Within DFT (r2SCAN), Re migration by the interstitial mechanism in NbSi2 (P6222) (remark: not checked against measurements) is found to have a migration barrier (in all three dimensions) of 1.42 eV and a solution energy at the highest saddle (against bulk Re) of 5.28 eV.